Calculated properties

Compound  Case  Theory  Remark  Size of the quadrupole coupling C_Q of ¹⁷O (mean over 30 sites) [MHz]  Size of the quadrupole coupling C_Q of ¹⁷O (lowest of 30 sites) [MHz]  Size of the quadrupole coupling C_Q of ¹⁷O (highest of 30 sites) [MHz]  Scatter (1σ) of the size of the quadrupole coupling C_Q of ¹⁷O (over 30 sites) [MHz]  Size of the quadrupole coupling C_Q of ¹⁷O (mean over the 3 sites where it's bonded to 1 Ga and 2 Zn) [MHz]
low-density amorphous structure of InGaZnO4 at 5.24 grams per cubic centimetre  O atom (of those within 4 Å) whose 1s level changes most at an O vacancy holding one H (charge -1; with two electrons trapped on metals)  DFT-r2SCAN  such values missed their lab check; a learned potential made the glass; some sites may ionize in a larger cell; some sites include a lasting rearrangement of the glass; most sites are probably less stable than at charge +1  3.82  1.51  6.08  1.28  4.74